cubic ordered Si0.375Ge0.625 (P-43m, No. 215) / B3LYP / calculated bandgap 1.33 eV
boron antimonide, thin (110)-oriented layer, thickness ≈ 8 Å, N substituted for the outermost Sb / HSE06 (remark: doubtful: the step to a band edge, which was taken from another method's bands, may not hold here) / calculated bandgap 0.00 eV
orthorhombic ordered Al0.2In0.2Sc0.6N (Imm2, No. 44) / PBEsol / calculated bandgap 0.99 eV
indium mononitride(10-10) slab, t_film = 15.3 Å / HSE06 / calculated bandgap 0.82 eV; vs experiment: bulk InN (P63mc): band gap 0.7 eV (300 K, direct)